## iron substituting for gallium together with added hydrogen near the amorphous SiO2/amorphous InGaZnO4 interface, distance from interface 1 into the amorphous InGaZnO4: 2.6 Å
HSE06 results
remark: one site in one model; not checked against measurements
H dissociation energy to interstitial H 6.0 Å into a-InGaZnO4, E_F at mid-gap of a-InGaZnO4: 0.07 eV
binding energy of H relative to interstitial H at 6.0 Å into the amorphous InGaZnO4, positive for bound, E_F at the a-InGaZnO4 CBM: 0.07 eV

## m-hafnium(IV) oxide, F incorporated on the O sublattice adjacent to Zr incorporated on the Hf sublattice, charge 0, spin 1/2, on the O site with 3 Hf at a mean 2.08 Å, about C1 symmetry, nucleus: Hf with 7 O at 2.05 to 2.25 Å, 3.36 Å from the atom with the most spin
HSE06 results
Voronoi spin population of the atom: 0.021 electrons
s-orbital spin population in the atom's PAW sphere: 0.001 electrons
atomic d spin population ρ_d (PAW sphere): 0.020 electrons

## H2 adsorbed on Al/Ir-terminated IrAl(110) precovered with 3.9 Al per nm², 1.02 nm² cell
rev-vdW-DF2 results
remark: this method missed its lab check on clean surfaces
energy of adsorption (negative = exothermic): -0.06 eV

## nickel monoaluminide (Pm-3m), substrate-free layer, 5.06 nm thick, parallel to the (110) plane, 25-atomic-layer-thick film
PBEsol on rescaled r2SCAN geometries results
remark: not checked against measurements
formation energy per atom relative to the parent bulk crystal at 0 K: 0.052 eV/atom
excess energy per unit nominal surface area at 0 K: 1.81 J m⁻²